First-principles data

r2SCAN gives dipotassium zinc diphosphate (space group C2) a magnetization M of 0.00 μ_B/atom. r2SCAN predicts that Rb2Te2S (space group Cc) has a magnetization M of 0.00 μ_B/atom. r2SCAN gives RaYS2 (space group R-3m) a magnetization M of 0.00 μ_B/atom. r2SCAN gives ordered Ba0.5Sr0.5O (space group R-3m) a magnetization M of 0.00 μ_B/atom.